Computed values

- AlF$_3$ (aluminum fluoride), PKA on the Al sublattice, α-AlF$_3$ structure, struck atom bonded to 6 F, 176-atom cell, T = 0 K, recoil about 3° off [11$\bar{2}$0] and 38° off the nearest bond vector, passing 0.2 Å from the Al atom 4.8 Å ahead: r2SCAN molecular dynamics (remark: not checked against measurements; from the kinematics of one head-on collision with a free atom) E$_{min}$ of H ions to transfer E$_d$ (any surviving defect) 425 eV, E$_{min}$ of He ions to transfer E$_d$ (any surviving defect) 131 eV, E$_{min}$ of B ions to transfer E$_d$ (any surviving defect) 72.2 eV, E$_{min}$ of F ions to transfer E$_d$ (any surviving defect) 60.8 eV, E$_{min}$ of Ar ions to transfer E$_d$ (any surviving defect) 61.3 eV, E$_{min}$ of As ions to transfer E$_d$ (any surviving defect) 75.8 eV
- BN, recoiling B atom, hexagonal BN structure, bonded to 3 N, 192-atom cell at 0 K, at r2SCAN+rVV10's lattice, kicked about 3° off [-1010], 3° from pointing at a bonded neighbour, on a line that passes 0.1 Å from the N atom 1.4 Å ahead: r2SCAN molecular dynamics (remark: not checked against measurements; from the kinematics of one head-on collision with a free atom) E$_{min}$ of H ions to transfer E$_d$ (any surviving defect) 120 eV, E$_{min}$ of He ions to transfer E$_d$ (any surviving defect) 47.4 eV, E$_{min}$ of B ions to transfer E$_d$ (any surviving defect) 37.4 eV, E$_{min}$ of F ions to transfer E$_d$ (any surviving defect) 40.5 eV, E$_{min}$ of Ar ions to transfer E$_d$ (any surviving defect) 55.8 eV, E$_{min}$ of As ions to transfer E$_d$ (any surviving defect) 84.9 eV
- Si2N2O, recoiling Si atom, sinoite structure, axes c < b < a, bonded to 3 N and 1 O, 200-atom cell at 0 K, kicked along [-1 0.3 -0.33], 23° from pointing at a bonded neighbour, on a line that passes 0.6 Å from the O atom 1.5 Å ahead: r2SCAN molecular dynamics (remark: this method missed its lab check in oxides; from the kinematics of one head-on collision with a free atom) E$_{min}$ of H ions to transfer E$_d$ (any surviving defect) 232 eV, E$_{min}$ of He ions to transfer E$_d$ (any surviving defect) 71.2 eV, E$_{min}$ of B ions to transfer E$_d$ (any surviving defect) 38.7 eV, E$_{min}$ of F ions to transfer E$_d$ (any surviving defect) 32.3 eV, E$_{min}$ of Ar ions to transfer E$_d$ (any surviving defect) 32.1 eV, E$_{min}$ of As ions to transfer E$_d$ (any surviving defect) 39.2 eV
- HfO2, recoiling O atom, monoclinic baddeleyite structure, axes a < b < c, β = 99°, bonded to 3 Hf, 192-atom cell at 0 K, kicked about 3° off [-100], 59° from pointing at a bonded neighbour, on a line that passes 1.0 Å from the Hf atom 3.4 Å ahead: r2SCAN molecular dynamics (remark: this method missed its lab check in oxides; the pseudopotentials are a few % off in the closest collision; from the kinematics of one head-on collision with a free atom) E$_{min}$ of H ions to transfer E$_d$ (any surviving defect) 184 eV, E$_{min}$ of He ions to transfer E$_d$ (any surviving defect) 64.0 eV, E$_{min}$ of B ions to transfer E$_d$ (any surviving defect) 42.6 eV, E$_{min}$ of F ions to transfer E$_d$ (any surviving defect) 41.3 eV, E$_{min}$ of Ar ions to transfer E$_d$ (any surviving defect) 50.2 eV, E$_{min}$ of As ions to transfer E$_d$ (any surviving defect) 70.7 eV